We ran PBE0-D3(BJ) on gaseous GeMe3(OAc) and found that its dipole moment is 1.98 D, its energy of the highest-lying occupied molecular orbital is -7.60 eV, its theoretical E_gap (HOMO-LUMO) is 7.30 eV, its ZPE is 424.7 kJ/mol, its standard molar entropy S°_m(298 K) is 459 J/(mol K) and its harmonic frequency of the mode with the highest IR intensity is 1322 cm-1. We ran r2SCAN on H at the coincidence interface of Cu(111) with O-terminated α-quartz SiO2(0001) (most stable interstitial site, one solute atom per 0.66 nm², matched at 4:1 surface cells, rotated by 0°, SiO2 strained by 2.8% and 2.8%) (remark: not checked against measurements; an idealized interface, with no sites tried inside the SiO2) and found that its segregation energy from interstitial solution in bulk copper (negative when the solute is bound) is -0.87 eV. When the stacking fault on (0001) in TaSi2 (P6222) (with a shift of 1/6[2-1-10]) is calculated with LDA on r²SCAN geometries (remark: the same calculation in r2SCAN missed its lab check), the fault energy per unit area is 364 mJ/m². We ran r²SCAN + Landauer transport on the asymmetric 44.4° grain boundary (1 -11 5)/(-1 -1 1) (Σ21) in fcc Rh (remark: this method missed its lab check) and found that its RA is 0.437 fΩ m², its mean reflection coefficient for electrons arriving from the (1 -11 5) grain is 51.6 %, its mean reflection coefficient for electrons arriving from the (-1 -1 1) grain is 48.4 % and its Landauer–Büttiker conductance per unit area is 1.144 ×10¹⁵ S/m². We ran RPBE ΔSCF on r²SCAN+rVV10 geometries on a C atom (bonded to 3 H and N; one of 2 alike) of intact adsorbed SiMe3(NMe2) on bare CoSi2(111), ending in a Si-Co-Si trilayer (coverage 0.91 per nm²) (remark: not checked against measurements) and found that its C 1s BE shift from C attached to 3 H and one N in TMSDMA vapor, after addition of the adsorbate-free substrate's work function is -0.42 eV. We ran CCSD(T)//ωB97X-D3(BJ) on the gas-phase dissociative electron attachment e⁻ + PH2(NHMe) → PH(NHMe)⁻ + H (remark: not checked against measurements) and found that its thermochemical threshold at 0 K is 2.51 eV. We ran HSE06-D3(BJ)//r²SCAN+rVV10 on the reaction BH3(g) + Cl* → BH2* + HCl(g) (exchange with a surface group; the two bonds swap partners) at a surface Ge atom next to Si on Si(001)-(2×1):Cl (simulation cell of area 2.36 nm²) (remark: not checked against measurements) and found that its activation energy from the adsorbed state is 1.76 eV, its energy of the transition state with respect to the infinitely separated reactants is 1.42 eV, its backward activation energy from the adsorbed product complex is 1.55 eV and its overall barrier for reaction and desorption, taken as the largest uphill energy difference from any earlier to any later state is 1.76 eV. We ran PBEsol on r²SCAN geometries on the intrinsic stacking fault on (111) in cubic CdTe (F-43m) (biaxially compressed by 2% in the plane) (remark: not checked against measurements) and found that its fault energy per unit area is 9.0 mJ/m².